{"formula": "CrNiSb2", "sg": "P-3m1, #164", "xc": "DFT (r2SCAN)", "interband contribution to ε_2 at 0.5 eV": 81, "interband contribution to ε_2 at 0.75 eV": 49, "interband contribution to ε_2 at 1 eV": 29, "interband contribution to ε_2 at 1.25 eV": 25, "interband contribution to ε_2 at 1.5 eV": 24, "interband contribution to ε_2 at 2 eV": 19}
{"formula": "La3SnS2", "sg": "Immm, #71", "xc": "r²SCAN+rVV10", "interband contribution to ε_2 at 0.5 eV": 9.4, "interband contribution to ε_2 at 0.75 eV": 7.7, "interband contribution to ε_2 at 1 eV": 12, "interband contribution to ε_2 at 1.25 eV": 10, "interband contribution to ε_2 at 1.5 eV": 9.3, "interband contribution to ε_2 at 2 eV": 8.7}
{"formula": "KYCuS3", "sg": "P2_1/m, #11", "xc": "r²SCAN+rVV10", "interband contribution to ε_2 at 3 eV": 0.40, "interband contribution to ε_2 at 5 eV": 4.0}
{"formula": "V5W2Mo4", "sg": "C2/m, #12", "xc": "DFT (r2SCAN)", "interband contribution to ε_2 at 0.5 eV": 90, "interband contribution to ε_2 at 0.75 eV": 47, "interband contribution to ε_2 at 1 eV": 36, "interband contribution to ε_2 at 1.25 eV": 34, "interband contribution to ε_2 at 1.5 eV": 32, "interband contribution to ε_2 at 2 eV": 26}
{"formula": "TiPd3Zn2", "sg": "P4/mmm, #123", "xc": "DFT (r2SCAN)", "interband contribution to ε_2 at 3 eV": 16, "interband contribution to ε_2 at 5 eV": 7.5}
{"formula": "Zr3Pd2", "sg": "P4/mbm, #127", "xc": "DFT (r2SCAN)", "interband contribution to ε_2 at 3 eV": 10, "interband contribution to ε_2 at 5 eV": 8.3}
{"formula": "La2Pd3Ga4Al", "sg": "P-4m2", "xc": "DFT (r2SCAN)", "interband contribution to ε_2 at 0.5 eV": 85, "interband contribution to ε_2 at 0.75 eV": 47, "interband contribution to ε_2 at 1 eV": 31, "interband contribution to ε_2 at 1.25 eV": 28, "interband contribution to ε_2 at 1.5 eV": 19, "interband contribution to ε_2 at 2 eV": 16}
{"formula": "Ag2ZnAlSe4", "sg": "I-4, #82", "xc": "r²SCAN+rVV10", "interband contribution to ε_2 at 3 eV": 0.74, "interband contribution to ε_2 at 5 eV": 7.4}
{"formula": "Y2RhAs", "sg": "Amm2, #38", "xc": "DFT (r2SCAN)", "interband contribution to ε_2 at 3 eV": 14, "interband contribution to ε_2 at 5 eV": 9.8}
{"formula": "Ca2NiPt3Al4", "sg": "P-4m2, #115", "xc": "DFT (r2SCAN)", "interband contribution to ε_2 at 0.5 eV": 105, "interband contribution to ε_2 at 0.75 eV": 67, "interband contribution to ε_2 at 1 eV": 39, "interband contribution to ε_2 at 1.25 eV": 32, "interband contribution to ε_2 at 1.5 eV": 22, "interband contribution to ε_2 at 2 eV": 13}
{"formula": "PtAl4Ge", "sg": "P4/mmm, #123", "xc": "DFT (r2SCAN)", "interband contribution to ε_2 at 3 eV": 31, "interband contribution to ε_2 at 5 eV": 9.4}
{"formula": "Sc3Ru2Zn", "sg": "P4/mmm, #123", "xc": "DFT (r2SCAN)", "interband contribution to ε_2 at 0.5 eV": 50, "interband contribution to ε_2 at 0.75 eV": 15, "interband contribution to ε_2 at 1 eV": 7.7, "interband contribution to ε_2 at 1.25 eV": 10, "interband contribution to ε_2 at 1.5 eV": 10, "interband contribution to ε_2 at 2 eV": 14}